First-principles data

DFT (r2SCAN) predicts that BaRhIrGa2 in I-4m2 has a cell volume per atom of 20.7 A^3/atom.
DFT (r2SCAN) gives Ta4AlSi in I422 a cell volume per atom of 16.5 A^3/atom.